Within HISS, the Si4 Ti2 V3 (010) surface (space group P21/c) (thickness t = 12.8 Å) (remark: doubtful: it includes the strain energy of another functional's geometry) is found to have a surface energy of 2.77 J/m².

Within r²SCAN, the Cd2 Hg1 O3 (11-20) surface (space group R-3m) (thickness t = 5.1 Å) is found to have a surface energy of 0.79 J/m².

the In1 Nb3 (110) surface (space group P4/mmm) (thickness t = 4.8 Å) was studied in HSE06 (remark: doubtful: it includes the strain energy of another functional's geometry), where its surface energy equals 1.87 J/m².

Within r²SCAN, the (100) surface of Sr2O5I (space group C2) (9.1 Å film) is found to have a surface energy of 0.97 J/m².